Simulation summary

HSE06 on r2SCAN geometries run on amorphous In-Ga-Zn-O (In:Ga:Zn = 1:1:2), Zn atom (bonded to 4 O; 3.54 Å from the defect) at an O vacancy holding one H (charge -1; as H on metal; the missing O was bonded to 1 In, 1 Ga and 2 Zn; nearest metals Zn at 2.0 Å, Ga at 2.0 Å, In at 2.1 Å, Zn at 2.3 Å and Zn at 3.4 Å) (remark: such values missed their lab check; a learned potential made the glass; it may ionize in a larger cell; metals trap two of the electrons, and in HSE06 such forms are almost never as stable as charge +1) finished: electric quadrupole interaction constant C_Q(⁶⁷Zn) = 26.2 MHz
LAK on r2SCAN geometries run on a-InZnO (In:Zn = 1:3), Zn atom (neighbours O at 1.94, 1.94, 2.00 and 2.14 Å; nearest metal Zn at 2.90 Å; 3.81 Å from the defect) at interstitial H (charge +1; as a hydroxyl; nearest metals Zn at 2.3 Å, Zn at 2.4 Å, Zn at 2.4 Å, Zn at 2.6 Å and Zn at 2.6 Å) (remark: such values missed their lab check; a learned potential made the glass) finished: electric quadrupole interaction constant C_Q(⁶⁷Zn) = 39.2 MHz, electric field gradient asymmetry parameter = 0.44
LAK on r2SCAN geometries run on amorphous In-Ga-Zn-O (In:Ga:Zn = 4:2:3), Zn atom (bonded to 4 O at 1.91 to 2.00 Å), undefected host, quenched structure no. 2 (remark: such values missed their lab check; a learned potential made the glass) finished: electric quadrupole interaction constant C_Q(⁶⁷Zn) = 20.4 MHz
DFT-r2SCAN run on InGaZnO4 (amorphous, quench rate = 3 K/ps), Zn atom (neighbours O at 1.80, 1.85 and 1.99 Å; nearest metal Zn at 2.85 Å; 2.4 Å from the defect) at an O vacancy (charge +2; the missing O was bonded to 2 In, 1 Ga and 1 Zn; nearest metals In at 2.3 Å, Zn at 2.4 Å, In at 2.4 Å, Ga at 2.7 Å and Zn at 3.2 Å) (remark: such values missed their lab check; a learned potential made the glass; the sign means little, as η is near 1) finished: electric quadrupole interaction constant C_Q(⁶⁷Zn) = 51.9 MHz, electric field gradient asymmetry parameter = 0.88
LAK on r2SCAN geometries run on amorphous In-Ga-Zn-O (In:Ga:Zn = 2:1:1), Zn atom (bonded to 4 O; 3.48 Å from the defect) at an O vacancy (charge 0; the missing O was bonded to 1 In, 1 Ga and 1 Zn; nearest metals Ga at 1.5 Å, In at 1.7 Å, Zn at 2.0 Å, Ga at 3.1 Å and Zn at 3.5 Å) (remark: such values missed their lab check; a learned potential made the glass) finished: electric quadrupole interaction constant C_Q(⁶⁷Zn) = 12.2 MHz
HSE06 on r2SCAN geometries run on a-InZnO (In:Zn = 1:1), Zn atom (bonded to 5 O; 2.94 Å from the defect) at interstitial H (charge +1; as a hydroxyl; nearest metals Zn at 2.2 Å, Zn at 2.3 Å, In at 2.4 Å, Zn at 2.8 Å and In at 2.9 Å) (remark: such values missed their lab check; a learned potential made the glass) finished: electric quadrupole interaction constant C_Q(⁶⁷Zn) = -13.5 MHz
DFT-r2SCAN run on a-GaZnO (Ga:Zn = 1:2), Zn atom (bonded to 4 O; 3.51 Å from the defect) at an O vacancy (charge +2; the missing O was bonded to 2 Ga and 2 Zn; nearest metals Ga at 2.1 Å, Zn at 2.4 Å, Zn at 2.8 Å, Ga at 3.0 Å and Zn at 3.4 Å) (remark: such values missed their lab check; a learned potential made the glass; includes a lasting rearrangement of the glass) finished: electric quadrupole interaction constant C_Q(⁶⁷Zn) = 20.8 MHz, electric field gradient asymmetry parameter = 0.31
HSE06 on r2SCAN geometries run on amorphous In-Ga-Zn-O (In:Ga:Zn = 1:1:4), Zn atom (bonded to 4 O; 3.95 Å from the defect) at interstitial H (charge -1; as a hydroxyl; nearest metals Zn at 2.5 Å, Zn at 2.5 Å, Zn at 2.5 Å, Zn at 2.6 Å and Zn at 3.1 Å) (remark: such values missed their lab check; a learned potential made the glass; metals trap two of the electrons, and in HSE06 such forms are almost never as stable as charge +1) finished: electric quadrupole interaction constant C_Q(⁶⁷Zn) = 20.7 MHz
LAK on r2SCAN geometries run on amorphous In-Ga-Zn-O (In:Ga:Zn = 2:2:1), Zn atom (bonded to 4 O at 1.88 to 2.12 Å), undefected host, quenched structure no. 2 (remark: such values missed their lab check; a learned potential made the glass; the sign means little, as η is near 1) finished: electric quadrupole interaction constant C_Q(⁶⁷Zn) = 23.0 MHz
DFT-r2SCAN run on amorphous In-Ga-Zn oxide (In:Ga:Zn = 1:4:1), Zn atom (bonded to 4 O; 3.91 Å from the defect) at an O vacancy (charge 0; the missing O was bonded to 3 Ga; nearest metals Ga at 1.5 Å, Ga at 1.7 Å, Ga at 2.3 Å, Ga at 3.1 Å and Zn at 3.1 Å) (remark: such values missed their lab check; a learned potential made the glass) finished: electric quadrupole interaction constant C_Q(⁶⁷Zn) = 45.3 MHz, electric field gradient asymmetry parameter = 0.18
r2SCAN with semicore states run on a-InZnO (In:Zn = 2:1), Zn atom (bonded to 5 O at 2.01 to 2.20 Å), undefected host, quenched structure no. 2 (remark: such values missed their lab check; a learned potential made the glass) finished: electric quadrupole interaction constant C_Q(⁶⁷Zn) = -7.0 MHz
LAK on r2SCAN geometries run on amorphous In-Ga-Zn-O (In:Ga:Zn = 5:1:3), Zn atom (bonded to 4 O; to 5 O without the defect; 2.74 Å from the defect) at an O vacancy holding one H (charge -1; as H on metal; the missing O was bonded to 2 In, 1 Ga and 1 Zn; nearest metals In at 1.8 Å, In at 1.9 Å, In at 2.7 Å, In at 3.3 Å and Ga at 3.6 Å) (remark: such values missed their lab check; a learned potential made the glass; it may ionize in a larger cell; metals trap two of the electrons, and in HSE06 such forms are almost never as stable as charge +1; the sign means little, as η is near 1) finished: electric quadrupole interaction constant C_Q(⁶⁷Zn) = -20.3 MHz